{"compound": "tetragonal CaCuF₄", "space_group": "I4/mcm", "method": "hybrid DFT (HSE06)", "formation energy from the elements [eV/atom]": -2.99}
{"compound": "tetragonal CaLa₂Sb₂", "space_group": "I4/mmm", "system": "(110)-oriented surface", "method": "DFT (r2SCAN)", "remark": "on (110), next to Ca and La", "final-state energy for H₂O dissociation onto adjacent sites (r2SCAN) [eV]": -3.32}
{"compound": "cubic InTi₇N₈", "space_group": "Fm3̄m", "system": "neutral Va_N center, N-rich", "method": "DFT (r2SCAN)", "formation energy [eV]": 2.11}
{"compound": "tetragonal MgHg₂Cd₂Se₅", "space_group": "I4̄m2", "system": "(001)-oriented surface", "method": "r2SCAN+rVV10", "γ_surf [J/m²]": 0.25}